* zinc-blende BP [F-43m], interstitial Cr: DD-RSH-CAM (remark: a lower state may be missing; a charge may not be stable; this method missed its lab check) highest stable charge 2 e, lowest stable charge -1 e
* YAl3N4 [Cm], interstitial B, an ordered alloy: r2SCAN with HSE06 band edges (remark: a lower state may be missing; the guest may have taken a host atom's site) highest stable charge 3 e
* magnesium monoxide, antimony replacing magnesium (Sb_{Mg}): HSE highest stable charge 3 e, lowest stable charge -1 e
* gallium monophosphide, interstitial arsenic (Asᵢ): r2SCAN with HSE06 band edges (remark: a lower state may be missing; a charge may not be stable; a further charge may be stable) highest stable charge 3 e, lowest stable charge -3 e